{"formula": "BaLaCo4P4", "sg": "P4/mmm", "xc": "r2SCAN meta-GGA", "calculated energy band gap [eV]": 0.0}
{"formula": "RbKNpBr6", "sg": "P-31c, trigonal", "xc": "r2SCAN+U", "distance to the convex hull [meV atom⁻¹]": 29, "theoretical density [g cm⁻³]": 3.67}
{"formula": "half-Heusler DyNiBi", "xc": "r2SCAN meta-GGA", "Dy 5d electron count per atom (filled states)": 2.3, "centre of gravity of the occupied Dy 5d states with respect to the top of the valence band [eV]": -2.55, "Ni 3d electron count per atom (filled states)": 9.0, "centre of gravity of the occupied Ni 3d states with respect to the top of the valence band [eV]": -1.79, "Bi 6s electron count per atom (filled states)": 1.6, "centre of gravity of the occupied Bi 6s states with respect to the top of the valence band [eV]": -11.51}
{"formula": "KCoRhCl6", "sg": "C2, monoclinic", "xc": "r2SCAN+U+rVV10", "E_form [eV atom⁻¹]": -1.2}
{"formula": "Cd4BeS5", "sg": "I-4", "xc": "r2SCAN meta-GGA", "Cd 4d electron count per atom (filled states)": 10, "centre of gravity of the occupied Cd 4d states with respect to the top of the valence band [eV]": -7.54, "S 3p electron count per atom (filled states)": 5.1, "centre of gravity of the occupied S 3p states with respect to the top of the valence band [eV]": -2.06}
{"formula": "CaGe2Br6", "sg": "C2/m, monoclinic", "xc": "r2SCAN+rVV10", "mean net atomic charge of Ca from Bader analysis [e]": 1.54, "mean net atomic charge of Ge from Bader analysis [e]": 1.00, "mean net atomic charge of Br from Bader analysis [e]": -0.59}
{"formula": "ordered V3Ga0.5Al0.5", "sg": "Pm-3, cubic", "xc": "r2SCAN meta-GGA", "V 3d electron count per atom (filled states)": 4.0, "V 3d-band center vs. E_F (occupied states) [eV]": -1.49, "Ga 4s electron count per atom (filled states)": 1.2, "Ga 4s-band center vs. E_F (occupied states) [eV]": -7.25, "Ga 4p electron count per atom (filled states)": 2.8, "Ga 4p-band center vs. E_F (occupied states) [eV]": -2.81}
{"formula": "Na2FeRuO6", "sg": "P21/c, monoclinic", "xc": "r2SCAN+U", "volume [Å³/atom]": 11}
{"formula": "palladium monogermanide", "sg": "P63/mmc, hexagonal", "xc": "r2SCAN meta-GGA", "density of states at the Fermi energy [per eV per atom]": 0.39}
{"formula": "Rb3Ho2SbTe6", "sg": "C2/m", "xc": "r2SCAN+rVV10", "m_h* (∥ b) [m_e]": 0.79, "hole effective mass along a [m_e]": 0.79, "m_h* (⊥ ab plane) [m_e]": 13}
{"formula": "Rb2InP2S7", "sg": "C2/m, monoclinic", "xc": "r2SCAN + spin-orbit coupling", "spin splitting of the valence band [meV]": 0.00, "k-linear spin-splitting coefficient of the valence band [eV Å]": 0.00, "conduction band spin-splitting energy [meV]": 0.00, "conduction-band spin-splitting coefficient α [eV Å]": 0.00}
{"formula": "V6MnRu", "sg": "Amm2, orthorhombic", "xc": "r2SCAN meta-GGA", "μ_Mn [μ_B]": 1.41, "μ_Ru [μ_B]": 0.18}
{"formula": "Sc2PtSb", "sg": "Amm2", "xc": "r2SCAN meta-GGA", "Sc–Pt nearest-neighbor distance [angstrom]": 2.63, "Pt–Sb nearest-neighbor distance [angstrom]": 2.81}
{"formula": "CsNpSeF2", "sg": "Cmcm, orthorhombic", "xc": "r2SCAN+rVV10", "Fermi-level DOS including spin-orbit effects [per eV per atom]": 0.06}
{"formula": "YAg2BiSe4", "sg": "P2/m", "xc": "r2SCAN meta-GGA", "effective mass of holes at an angle of 14° to [10−1] [m_e]": 0.11, "effective mass of holes at an angle of 16° to [101] [m_e]": 0.58, "m_h* (∥ b) [m_e]": 0.73}
{"formula": "Hf3Zr3Pt4", "sg": "Pm", "xc": "r2SCAN meta-GGA", "average Bader volume per Hf atom [Å3]": 16.5, "average Bader volume per Zr atom [Å3]": 15.2, "average Bader volume per Pt atom [Å3]": 26.2}